r²SCAN+rVV10 gives Zn0.67Mg0.33O:Se (wurtzite, 4.17% of anion sites substituted) (zero pressure, one Zn32Mg16O46Se2 SQS) an effective coordination number of Se of 4.0 and a mean bond length of Se of 2.347 Å.